Computed values

zinc-blende indium phosphide [F-43m, #216], point defect Cd_In, in its lowest form at each charge by HSE06 → ΔE_f (q = -1, E_F = E_VBM) at a hydrostatic volume change ΔV/V_0 = -1.5% -2 meV, ΔE_f (q = -1, E_F = E_VBM) at a hydrostatic volume change ΔV/V_0 = +1.5% 1 meV, formation enthalpy change of the defect in charge state -1 with -2% equibiaxial strain in the (001) plane, Fermi energy at the valence-band edge -81 meV, formation enthalpy change of the defect in charge state -1 with +2% equibiaxial strain in the (001) plane, Fermi energy at the valence-band edge -130 meV, formation energy change ΔE_form at the VBM for defect charge -1 (uniaxial stress ∥ [110], -1% strain) -52 meV, formation energy change ΔE_form at the VBM for defect charge -1 (uniaxial stress ∥ [110], +1% strain) -32 meV
O at the Σ5 (210)[001] symmetric tilt grain boundary in bcc W, interstitial, 1.11 solute atoms per nm² by r2SCAN → d_min(O-W) 2.04 angstrom, Bader-analysis charge state of the oxygen solute (negative = electrons gained) -1.30 e, normal expansion relative to the clean grain boundary 0.05 angstrom
complexation equilibrium [Mn(C6H4O2)(H2O)4](aq) + C6H4O2²⁻(aq) ⇌ [Mn(C6H4O2)2(H2O)]²⁻(aq) + 3 H2O, ligand, in any protonation state: catecholate by ωB97M-V/SMD//B3LYP-D4 with 12 explicit outer waters (remark: this method missed its lab check; the method's mean absolute error on like measurements is 2.5 log units) → base-10 logarithm of the binding constant K at 25 °C 7.5, standard reaction Gibbs energy at 25 °C -43.0 kJ mol⁻¹
amorphous InGaO_x (In/Ga = 3/1), O atom (bonded to 4 In; 2.68 Å from the defect) at interstitial H (charge -1; as H on metal; nearest metals In at 1.8 Å, In at 2.1 Å, In at 2.3 Å, In at 2.8 Å and In at 3.5 Å) by HSE06 on r2SCAN geometries (remark: such values missed their lab check; a learned potential made the glass; usually not the lowest form at this charge) → C_Q (e²qQ/h) of ¹⁷O 0.64 MHz
reaction Ru(Me-amd)2(CO)2* → Ru(CH3NC(CH3)NCH2)(Me-amd)(CO)2* + H* on Ru(0001) precovered with 15.7 Zn per nm², 1.59 nm² cell, Me-amd: N,N'-dimethylacetamidinate by RPBE//rev-vdW-DF2 (remark: the clean surface was searched harder than the layer; it binds differently on the clean surface) → difference in gas-referenced transition-state energy between the covered and clean surfaces (covered − clean) 2.12 eV
α-cristobalite SiO2(101) surface with 4.9 single silanol groups/nm², reaction O-Zr(MeCp)2(OMe)* + NH3 → O-Zr(MeCp)2(NH2)* + MeOH (co-reactant's ligand exchange; following O-H* + Zr(MeCp)2Me(OMe) → O-Zr(MeCp)2(OMe)* + CH4; the grafted Zr is bonded to one O of the surface), 1.63 nm² cell by transition-state theory on HSE06-D3(BJ)//r2SCAN+rVV10 (remark: r2SCAN+rVV10 missed its lab check on barriers; the products lie above the transition state) → base-10 logarithm of the forward reaction rate (s⁻¹ per vacant site) for the gaseous reactant at 1 Torr and 100 °C -1.1, base-10 logarithm of the forward reaction rate (s⁻¹ per vacant site) for the gaseous reactant at 1 Torr and 200 °C -0.4, base-10 logarithm of the forward reaction rate (s⁻¹ per vacant site) for the gaseous reactant at 1 Torr and 300 °C 0.1, base-10 logarithm of the forward reaction rate (s⁻¹ per vacant site) for the gaseous reactant at 1 Torr and 400 °C 0.4, log10(k_f/s⁻¹) at 100 °C starting from the adsorbed pre-reaction complex 2.8, log10(k_f/s⁻¹) at 200 °C starting from the adsorbed pre-reaction complex 4.8
O vacancy with added H and F near the interface of Al2O3 on GaN(0001), 0.8 Å into the amorphous Al2O3 from interface 1, the Ga face, (0001), of GaN against Al2O3 by r2SCAN (remark: one site in one model; shallow levels aren't counted) → stable charge state q at E_F = E_V (GaN) 2 e, most stable defect charge when the Fermi energy is at the bottom of the GaN conduction band 0.00 e
pristine (110) surface of rutile SnO2, ordered monolayer of the thiol C11H25NS (R-SH → RS* + H*, R = 11-aminoundecyl, H* on a surface anion), 2.33 molecules per nm², 1 per cell by rev-vdW-DF2 (remark: sensitive to the slab's thickness) → number of gauche defects in the tails 0 per cell, mean molecule–substrate bond count 1 per molecule, adsorbate–substrate bond distance r(S–Sn) 2.50 angstrom
amorphous In-Zn oxide (In:Zn = 1:5), Zn atom (with a share of the trapped electrons; neighbours O at 1.93, 1.99 and 2.00 Å; nearest metal Zn at 2.43 Å; 2.31 Å from the defect) at interstitial H (charge -1; as a hydroxyl; nearest metals Zn at 2.0 Å, Zn at 2.3 Å, Zn at 2.5 Å, Zn at 2.5 Å and Zn at 2.8 Å) by r2SCAN (remark: such values missed their lab check; a learned potential made the glass; it may ionize in a larger cell; metals trap two of the electrons, and in HSE06 such forms are almost never as stable as charge +1) → C_Q(⁶⁷Zn) 9.4 MHz, EFG asymmetry parameter η 0.44
interstitial H near the interfaces of the ZrO2/SiO2/Si(001) structure, 0.4 Å into the amorphous ZrO2 from interface 2, the first interface of SiO2 with ZrO2, bonded to 1 O at charge +1, bonded to 2 Zr at charge -1 by HISS (remark: one site in one model; includes a wider rearrangement of the stack; its depth differs with its charge; the same calculation in HSE06 missed its lab check) → (+1/-1) charge transition level above the Si VBM 0.85 eV
SF6 adsorbate on a clean Cu2O(111) substrate, coverage 0.81 per nm², reacted: split into SF3 (unbound) and 3 × F (on Cu), 3 S-F bonds opened by r2SCAN+rVV10 (remark: not checked against measurements; other products may be lower) → reaction energy for chemisorption from the gas, with reaction at the surface (negative = exothermic) -2.47 eV
ZnTe [F-43m], Al on Zn's site next to P on Te's site, charge 0, C3v symmetry, local vibrational mode: the 6th highest of 6 found about its light atoms, mostly of atoms other than the defect's P and Al, degenerate, in a phonon gap by r2SCAN (remark: the defect has a further local mode, which wasn't calculated; further local modes may be missing) → fraction of the mode's kinetic energy on a Zn atom 2.36 Å from the defect's P atom (largest fraction among 3 such atoms) 0.30, squared amplitude of the normalized mass-weighted eigenvector on a Zn atom 2.36 Å from the defect P, 2nd largest of 3 such values 0.16, squared amplitude of the normalised mass-weighted eigenvector on a nearby Te atom (highest value among 3 such atoms) 0.09, mode kinetic energy fraction on the 2nd-largest contributor of 3 nearby Te atoms 0.06, fraction of the mode's kinetic energy on a nearby Te atom (3rd largest contribution among 3 such atoms) 0.06, fraction of the mode's kinetic energy on a Zn atom 2.36 Å from the defect's P atom (3rd largest fraction among 3 such atoms) 0.06